| crystal | symmetry | system | method | electron work function [eV] |
|---|---|---|---|---|
| tetragonal Nb5Se2 | I4/mmm | 2D slab, 2-layer slab | HSE06+D3(BJ) | 4.06 |